Task: estimate the r²SCAN result for fluorite-type Al₂Cu ((001) biaxial strain, ε∥ = -3%, ε⊥ = 0) (remark: without LO-TO splitting).
Answer: highest-frequency Γ mode without LO–TO splitting 337 cm-1

Task: estimate the SevenNet-l3i5 (machine-learned potential) result for rhombohedral CdO₂Sr (R3̄m, No. 166).
Answer: softest optical mode frequency at q = 0 (negative if unstable) 89.72 cm-1

Task: estimate the PBEsol result for tetragonal Ge₂O₆TaTi (P4/mmm, No. 123) (keeping the AlGe₂TaO₆ lattice).
Answer: computed energy gap 0.00 eV

Task: estimate the r²SCAN result for cubic AuIn₂ (Fm3̄m, No. 225).
Answer: B0 69 GPa

Q: What does PBEsol give for orthorhombic Au₃CuNi₂Sn₂ (Amm2, No. 38)?
A: The average volume per atom is 16.3 A^3/atom.

Q: What does CHGNet 0.3.0+D3(BJ) (machine-learned potential) give for monoclinic CuO₈ScW₂ (P2, No. 3)?
A: The average volume per atom is 11.6 A^3/atom.

Task: estimate the r²SCAN result for a sheet of MoReSe4.
Answer: density of states N(E) averaged over approximately EF ± 0.2 eV 0.393 states/eV per atom

Q: What does revPBE+D3(BJ) give for a free-standing 2D crystal of GaS (in-plane uniaxial ε = +1.6%, ⊥ shortest lattice translation, other dimensions kept constant)?
A: The IP is 6.20 eV.